First-principles data

amorphous InGaZnO4, interstitial Ru, mean over sites; HSE06 (remark: this method missed its lab check; a learned potential made the glass); vertical transition level (+2 → +3) relative to the valence band maximum 0.89 eV; +2 → +3 charge transition level below the conduction band bottom, atoms fixed in the relaxed structure of charge state +2 1.80 eV; vertical transition level (+1 → +2) relative to the valence band maximum 1.45 eV; +1 → +2 charge transition level below the conduction band bottom, atoms fixed in the relaxed structure of charge state +1 1.30 eV
amorphous ZrO2, interstitial Ti, mean over sites; HSE06 (remark: this method failed its lab check; a learned potential made the glass; only 3 of 6 sites gave a value); effective on-site correlation energy U at charge +1 0.21 eV
Si-B-O-N glass (cation ratio Si:B = 62:38, N/(N+O) = 0.54); r2SCAN+rVV10 (remark: a learned potential made the glass); mass density ρm 2.467 g/cm3; Young's modulus 124.430 GPa; mean cation coordination number 3.587; mean bond length 1.613 Å; ΔE_form -1.735 eV atom⁻¹
Ge–Si–S glass (40 at.% Ge, 23 at.% Si and 37 at.% S); r2SCAN with HSE06's shift (remark: a learned potential made the glass); index of refraction at 1550 nm 3.107
SiLaOx glass (Si:La = 71:29); r2SCAN (remark: a learned potential made the glass); energy of formation per atom -3.153 eV atom⁻¹
SiC glass (atomic ratio Si:C = 55:45, density 2.476 g/cm³); r2SCAN with HSE06's shift (remark: a learned potential made the glass; this method failed a lab check: refractive index); index of refraction at 633 nm 3.161
hafnium silicon oxide glass (Hf0.74Si0.26O2); r2SCAN+rVV10 (remark: a learned potential made the glass); harmonic cV at 100 K 0.128 J/g·K; harmonic cV at 150 K 0.191 J/g·K; harmonic cV at 200 K 0.242 J/g·K; harmonic cV at 250 K 0.281 J/g·K; harmonic cV at room temperature 0.312 J/g·K; harmonic cV at 400 K 0.353 J/g·K
InHfAlOx glass (In:Hf:Al = 57:25:18); r2SCAN+rVV10 (remark: a learned potential made the glass); harmonic cV at 500 K 0.416 J/g·K; harmonic cV at 600 K 0.430 J/g·K
BiO glass (atomic ratio Bi:O = 40:60); r2SCAN+rVV10 (remark: a learned potential made the glass; this method failed its lab check; its conductivities tend to be low); Allen-Feldman thermal conductivity at 100 K 0.255 W m⁻¹ K⁻¹; Allen-Feldman thermal conductivity at 150 K 0.335 W m⁻¹ K⁻¹; Allen-Feldman thermal conductivity at 200 K 0.392 W m⁻¹ K⁻¹; Allen-Feldman thermal conductivity at 250 K 0.430 W m⁻¹ K⁻¹; Allen-Feldman thermal conductivity at 400 K 0.487 W m⁻¹ K⁻¹; Allen-Feldman thermal conductivity at 500 K 0.504 W m⁻¹ K⁻¹
TaGeOx glass (Ta:Ge = 52:48); r2SCAN+rVV10 (remark: a learned potential made the glass); harmonic cV at 100 K 0.155 J/g·K; harmonic cV at 150 K 0.225 J/g·K; harmonic cV at 200 K 0.280 J/g·K; harmonic cV at 250 K 0.322 J/g·K; harmonic cV at room temperature 0.355 J/g·K; harmonic cV at 400 K 0.400 J/g·K
silicon strontium oxide glass (Sr/(Si+Sr) = 0.13); r2SCAN+rVV10 (remark: a learned potential made the glass); mass density ρm 2.601 g/cm3; Young's modulus 64.370 GPa; mean cation coordination number 4.298; mean bond length 1.812 Å; ΔE_form -3.018 eV atom⁻¹
HfSiAlOx glass (Hf:Si:Al = 60:21:19); r2SCAN+rVV10 (remark: a learned potential made the glass); dens. 6.86 g/cm3
Si3N3H4 glass (density 2.188 g/cm³); r2SCAN+rVV10 (remark: a learned potential made the glass); pressure (p) 2.9 GPa
HfZrMgLaOx glass (Hf:Zr:Mg:La = 47:27:16:10); r2SCAN (remark: a learned potential made the glass); static relative permittivity εr 19.856
Sb–P–Te glass (34 at.% Sb, 14 at.% P and 52 at.% Te); r2SCAN+rVV10 (remark: a learned potential made the glass); harmonic cV at 500 K 0.219 J/g·K; harmonic cV at 600 K 0.220 J/g·K
zirconium titanium oxide glass (Zr0.64Ti0.36O2); r2SCAN+rVV10 (remark: a learned potential made the glass; this method failed its lab check; its conductivities tend to be low); Allen-Feldman thermal conductivity at 100 K 0.507 W m⁻¹ K⁻¹; Allen-Feldman thermal conductivity at 150 K 0.739 W m⁻¹ K⁻¹; Allen-Feldman thermal conductivity at 200 K 0.906 W m⁻¹ K⁻¹; Allen-Feldman thermal conductivity at 250 K 1.02 W m⁻¹ K⁻¹; Allen-Feldman thermal conductivity at 400 K 1.21 W m⁻¹ K⁻¹; Allen-Feldman thermal conductivity at 500 K 1.27 W m⁻¹ K⁻¹
amorphous Co85B15; r2SCAN (remark: a learned potential made the glass); harmonic cV at 500 K 0.458 J/g·K; harmonic cV at 600 K 0.465 J/g·K
In-Zn-Sn-O glass (cation ratio In:Zn:Sn = 43:39:18); r2SCAN+rVV10 (remark: a learned potential made the glass); harmonic cV at 100 K 0.183 J/g·K; harmonic cV at 150 K 0.264 J/g·K; harmonic cV at 200 K 0.324 J/g·K; harmonic cV at 250 K 0.368 J/g·K; harmonic cV at room temperature 0.399 J/g·K; harmonic cV at 400 K 0.438 J/g·K
amorphous MgAl2O4, interstitial Cu, mean over sites, Fermi level at the valence band's top, against fcc Cu; r2SCAN (remark: the same calculation in HSE06 failed its lab check; a learned potential made the glass); ΔHf of the defect, charge state +3 -0.45 eV; ΔHf of the defect, charge state +2 -1.18 eV; ΔHf of the defect, charge state +1 -0.21 eV; ΔHf of the defect, charge state 0 3.42 eV; ΔHf of the defect, charge state -1 6.60 eV
InGeZrOx glass (In:Ge:Zr = 70:24:6); r2SCAN+rVV10 (remark: a learned potential made the glass); mean Born charge of Ge 3.50 e; mean Born charge of In 3.31 e; mean Born charge of O -2.09 e; mean Born charge of Zr 4.70 e
Sb–Te–Se glass (48 at.% Sb, 35 at.% Te and 17 at.% Se); r2SCAN+rVV10 (remark: a learned potential made the glass); harmonic cV at 100 K 0.177 J/g·K; harmonic cV at 150 K 0.196 J/g·K; harmonic cV at 200 K 0.203 J/g·K; harmonic cV at 250 K 0.207 J/g·K; harmonic cV at room temperature 0.209 J/g·K; harmonic cV at 400 K 0.211 J/g·K
Si-Al-O-N glass (cation ratio Si:Al = 89:11, N/(N+O) = 0.39); r2SCAN+rVV10 (remark: a learned potential made the glass); harmonic cV at 100 K 0.211 J/g·K; harmonic cV at 150 K 0.365 J/g·K; harmonic cV at 200 K 0.502 J/g·K; harmonic cV at 250 K 0.619 J/g·K; harmonic cV at room temperature 0.718 J/g·K; harmonic cV at 400 K 0.868 J/g·K
Si-Mg-O-N glass (cation ratio Si:Mg = 80:20, N/(N+O) = 0.16); r2SCAN+rVV10 (remark: a learned potential made the glass); ion-clamped dielectric constant 2.58; total static dielectric constant 5.62
amorphous Zr62Ti38 oxide; r2SCAN+rVV10 (remark: a learned potential made the glass); harmonic cV at 500 K 0.622 J/g·K; harmonic cV at 600 K 0.644 J/g·K